[r2SCAN+rVV10] HgBiP in P3m1, (0001) surface: E_surf = 0.50 J/m^2
[DFT (LDA)] SrLaNi8B2 in P6/mmm, (11-22) surface, no spin: E_surf = 1.96 J/m^2
[DFT-r2SCAN] CaPtCd in Pnma, (100) surface: E_surf = 0.96 J/m^2
[r2SCAN+rVV10] La3PtSn in Pnma, (102) surface: E_surf = 1.05 J/m^2